At the r²SCAN level, Pb₂₅Na₂Se₂₇ in No. 107 (dopant pair: middle) shows a shortest distance between the two Na atoms of 6.082 Å.
According to r²SCAN, NaAl11N12 in P1 (close pair) has a shortest distance between the two Na atoms of 3.082 Å.
At the r²SCAN level, Pt4NaNi11 in Amm2 (close pair) shows a shortest distance between the two Na atoms of 2.483 Å.